{"formula": "(110)-oriented tetragonal Sc4Zr5 surface", "sg": "I4/mmm, No. 139", "case": "13.5 Å thick film", "xc": "DFT-r2SCAN", "surface energy σ [J/m²]": 1.19}
{"formula": "(010)-oriented monoclinic Sr5CaO6 surface", "sg": "C2/m, No. 12", "case": "5.4 Å thick film", "xc": "DFT-r2SCAN", "surface energy σ [J/m²]": 1.42}